Formula & Symmetry & Theory & Shear modulus [GPa] & Young's modulus [GPa] \\
\hline
Fe8V4Tb & #139 & r2SCAN & 71 & 182 \\
zinc blende beryllium sulphide & #216 & r2SCAN & 70 & 169 \\
Cd5Te4S & I-4 & r2SCAN & 15 & 40 \\
Nb3Sb2Te5 & #217 & r2SCAN & 70 & 170 \\
CaBeGe & P-6m2 & r2SCAN & 51 & 120 \\
ZnMgO2 & #33 & r2SCAN & 46 & 124 \\
TbCo4Ga & P6/mmm & r2SCAN & 55 & 146 \\
2H-tin(IV) sulfide & - & r2SCAN+rVV10 & 23 & 56 \\
CuSbAs2 & Pmn21 & r2SCAN & 32 & 83 \\
Ga2Ni3Sr & #65 & r2SCAN & 48 & 125 \\
Cd2FeSbO6 & R3 & r2SCAN & 51 & 138 \\
Sc2TeO6 & P42/mnm & r2SCAN & 96 & 247 \\
Hf3MnIr2 & Cmmm & r2SCAN & 95 & 248 \\
BiAcLi & #187 & PBEsol & 33 & 80 \\
Sr2ZnSbP & Cmc21 & r2SCAN & 28 & 69 \\
AlMoGe & #43 & r2SCAN & 107 & 267 \\